{"compound": "VSn3O8", "space_group": "Immm", "method": "DFT (PBEsol)", "remark": "doubtful", "electron effective mass [electron masses]": 3.82}
{"compound": "magnesium zinc cadmium telluride (Mg3Zn2CdTe6)", "space_group": "P31m, No. 157", "method": "HSE06@PBE", "computed band gap [eV]": 2.16}
{"compound": "ZrN", "space_group": "P63/mmc", "method": "DFT (PBE)", "density of states within about 0.4 eV of the Fermi level [states/eV per atom]": 0.257}
{"compound": "Pt3Se4Te2", "space_group": "P3m1, No. 156", "system": "sheet, 1 layer", "method": "DFT-LDA", "remark": "doubtful", "work function [eV]": 5.08}
{"compound": "magnesium zinc oxide (MgZn5O6)", "space_group": "P3m1, No. 156", "method": "r2SCAN meta-GGA", "electron effective mass [electron masses]": 0.22}
{"compound": "titanium molybdenum carbide (TiMoC)", "space_group": "P3m1, No. 156", "system": "(11-20) surface plane, 6.0 Å film", "method": "DFT-LDA", "remark": "doubtful: it includes the strain energy of another functional's geometry", "surface energy [J/m²]": 3.54}
{"compound": "Ir", "system": "(111) film, about 11 Å thick", "method": "DFT (PBEsol)", "lattice constant a [Å]": 2.707, "mean distance to the nearest neighbour [Å]": 2.677, "height between the outermost atoms [Å]": 8.748}
{"compound": "strontium telluride (SrTe2)", "space_group": "Pa-3, No. 205", "system": "(0 0 1) surface plane, 7.9 Å film", "method": "HSE06@PBE", "computed smallest direct gap [eV]": 2.395}